Calculated properties

aminated monoclinic HfO2(001), with 3.8 bridging NH2 and 3.8 bridging OH per nm², reaction N-H* + ZnEt2 → N-ZnEt* + C2H6 (first ligand exchange), 1.06 nm² cell | HSE06-D3(BJ)//r2SCAN+rVV10 (remark: r2SCAN+rVV10 missed its lab check on barriers) | transition-state energy above the adsorbed reactants: 1.48 eV | ΔE‡ relative to separated reactants: 0.30 eV | reverse barrier height measured from the adsorbed product state: 1.56 eV | overall Ea (max. rise from any state to a later state, incl. desorption): 1.48 eV